{"compound": "MgCdZn2Se4", "space_group": "I-42m", "system": "Fe in an interstitial position (Fe_i)", "method": "r2SCAN+rVV10", "remark": "may include the filling of a band", "binding energy of one added Fe atom [eV]": -3.23}
{"compound": "TlTb5Te4", "space_group": "I4/m", "system": "Fe in an interstitial position (Fe_i)", "method": "r2SCAN+rVV10", "remark": "4f moments left out", "binding energy of one added Fe atom [eV]": -1.80, "volume that one added Fe atom takes up [Å³]": 10.9, "change of the cell's net moment with one Fe atom added [μB]": 1.77}
{"compound": "beta-silicon nitride", "space_group": "P63/m", "system": "Fe in an interstitial position (Fe_i)", "method": "DFT (r2SCAN)", "binding energy of one added Fe atom [eV]": -4.95, "volume that one added Fe atom takes up [Å³]": 1.6, "change of the cell's net moment with one Fe atom added [μB]": 2}
{"compound": "Pt2Ga2Al", "space_group": "P-3m1", "system": "interstitial Fe", "method": "DFT (r2SCAN)", "binding energy of one added Fe atom [eV]": -0.91, "volume that one added Fe atom takes up [Å³]": 2.6, "change of the cell's net moment with one Fe atom added [μB]": 2.35}
{"compound": "Zr5CN4", "space_group": "R-3m", "system": "Fe in an interstitial position (Fe_i)", "method": "DFT (r2SCAN)", "binding energy of one added Fe atom [eV]": -5.98, "volume that one added Fe atom takes up [Å³]": 14.8, "change of the cell's net moment with one Fe atom added [μB]": 1.8}